- fcc Rh Σ5 (210)[001] symmetric tilt grain boundary with F segregant, interstitial, 6.19 solute atoms per nm²: DFT-r2SCAN (remark: the solute changed the boundary's structure) minimum F-Rh internuclear distance 2.13 Å, F solute Bader net charge -0.70 e, GB expansion along the plane normal, referenced to the clean GB 0.42 Å